Calculated properties

LDA on PBEsol geometries gives randomly distributed N interstitials in Cu (copper) [Fm-3m] (defect-to-lattice-site ratio 5.8:100) a density of states at the Fermi level of 0.32 states/(eV atom).

B2GP-PLYP-D3(BJ)//ωB97X-D3(BJ) predicts that dissociative electron ionisation of isolated TaF5(OH2) (products: TaF5, H2O⁺, 2 e⁻) (remark: not checked against measurements) has a thermochemical threshold energy at 0 K of 13.40 eV.